First-principles data

Within r2SCAN+rVV10, ordered Rb0.25K0.75ZnBr3 in R32 is found to have a formation energy of -1.30 eV per atom.